{"formula": "ZrTe2", "sg": "R-3m, rhombohedral", "xc": "DFT (LDA)", "electronic DOS in a window of about ±0.2 eV centered on the Fermi energy [states/eV per atom]": 0.350, "avg. Fermi velocity v_F [10⁵ m/s]": 5.629}
{"formula": "Ta2W2Ru", "sg": "I4/mmm, tetragonal", "xc": "DFT (LDA)", "electronic DOS in a window of about ±0.2 eV centered on the Fermi energy [states/eV per atom]": 0.782}